DFT results

[DFT (PBEsol)] C4Cs3CuIrRb (No. 156): calculated band gap = 0.87 eV
[DFT (PBEsol)] WMoSi4, (010) film, about 8 Å thick ({001} on the underlying tetragonal axes), with Al for the outermost Si: calculated band gap = 0.00 eV
[DFT-LDA] AsBiBrNa (No. 160), two-dimensional (2D) nanosheet, 3-layer-thick film: calculated band gap = 0.00 eV
[DFT (PBEsol)] intermetallic Fe4Ni (No. 139), (001) surface plane, film thickness 21.3 Å: calculated band gap = 0.00 eV